oxygen vacancy near the a-La2O3/a-HfO2 interface, site in the amorphous HfO2 film, 2.2 Å off interface 2, CN = 4 (Hf) by TASK (remark: one site in one model; a metastable level in HSE06; the defect moves or rebonds away from this site; not converged with the cell's size; a lower structure may be missing; the same calculation in HSE06 missed its lab check) -> transition level above valence band of amorphous La2O3 (+2/+1) 3.24 eV
the reaction 5 TiCpCl3(g) + 21 SiH3Cl(g) → Ti5Si3(s) + 5 CpH(g) + 18 SiH2Cl2(g) + 11 H2(g) by ωB97M-V with measured sublimation enthalpies and rev-vdW-DF2's formation energy of the solid (remark: this method missed its lab check) -> reaction enthalpy at 298 K 0.17 eV
reaction Si3H8* + F* → SiH3SiH2SiH2* + HF* on Si-terminated MnP-type RhSi(011) (axes b < a < c) precovered with 10.1 F per nm², cell cross-section 1.58 nm^2 by rev-vdW-DF2 (remark: this method missed its lab check on clean surfaces' barriers; the surface itself rearranges; the layer rearranges into a lower form than its reference; the layer has a lower arrangement that the search missed; may include a further rebuilding of the surface; only an estimate, as no saddle converged) -> activation barrier from the separately adsorbed reactants 2.54 eV
clean Al(111), C atom (in C5H5; bonded to H and 2 C, and to Al of the surface) of the adsorbed product of the step RuCp2 → Ru(C5H5)* + C5H5*, surface coverage 0.91 nm⁻² by PBEsol ΔSCF on r2SCAN+rVV10 geometries (remark: not checked against measurements; the product may have lower forms) -> core-level C 1s binding-energy shift (relative to C bonded to H, 2 C and Ru in gaseous RuCp2, after adding the adsorbate-free surface's work function) -1.77 eV
CoSi2 (cobalt disilicide) in Fm-3m, No. 225, Ga randomly substituted for Si, 4% of Si sites, equivalent to 2.9 per 100 total lattice sites, no thermal vibrations, isotropic average by LDA + Kubo-Greenwood on PBEsol geometries (remark: the extrapolation to zero broadening is over 20% unsure) -> residual resistivity 4.2 μΩ cm, residual resistivity per defect concentration 1.4 μΩ cm per % of sites
amorphous In-Ga-Zn oxide (In:Ga:Zn = 1:3:6), O atom (bonded to 1 Ga and 2 Zn; 3.48 Å from the defect) at an O vacancy (charge 0; the missing O was bonded to 2 Ga and 2 Zn; nearest metals Ga at 1.5 Å, Zn at 1.6 Å, Zn at 2.3 Å, Ga at 2.7 Å and Ga at 3.5 Å) by r2SCAN (remark: such values missed their lab check; a learned potential made the glass; the sign means little, as η is near 1) -> quadrupole coupling C_Q of ¹⁷O 4.42 MHz, field-gradient asymmetry η 0.93
NH2 adspecies on the Al termination of NiAl(100) by r2SCAN+rVV10//rev-vdW-DF2 (remark: the same calculation in rev-vdW-DF2 missed its lab check) -> formation energy (against NH3(g) and H2(g)) -1.90 eV
gaseous In(allyl)3, name: tris(allyl)indium by binary-encounter-Bethe (BEB) theory on G0W0 levels//ωB97X-D3(BJ) (remark: this method missed its lab check) -> peak total electron-impact ionization cross section 29.9 Å²
clean Ir(111), ordered monolayer of the amine C4H11N (R-NH2 → RNH2*, R = butyl), molecular coverage 3.93 nm⁻², 1 per periodic cell by BEEF-vdW on rev-vdW-DF2 geometries (remark: not checked against measurements) -> work function of the uncoated surface 5.72 eV
ZnInGaO4 (indium gallium zinc oxide) in R3m, No. 160, Gd_Ga center, modeled as ordered, uncharged defect by PBEsol -> on-site force constant of Gd (softest direction) 18.0 eV/Å², on-site force constant of Gd (intermediate direction) 22.1 eV/Å², on-site force constant of Gd (stiffest direction) 22.1 eV/Å²
reaction of neutral HF with Si(OH)3-CH2F in water that breaks the Si-C bond (cluster model of an as-made or post-plasma low-k film), 3 extra explicit H2O, [etchant] = 1 M, associative pathway by ωB97M-V/SMD//B3LYP-D4 (remark: this method missed its lab check; the change with temperature is unreliable) -> Gibbs energy barrier at 80 °C (largest rise from the reactants or any minimum reached first) 158.5 kJ/mol, log10 of the Eyring rate per bond in s⁻¹ (80 °C, 1 mol/L of etchant) -10.6
bare Pt(111), reaction OMe* → H2C=O* + H* (ligand's decomposition on a metal; following MeOH → OMe* + H), 1.07 nm² cell by rev-vdW-DF2//r2SCAN+rVV10 (remark: not checked against measurements; its electronic state is in doubt) -> reaction energy -0.19 eV, reaction energy (to the product, at the best site found) -0.37 eV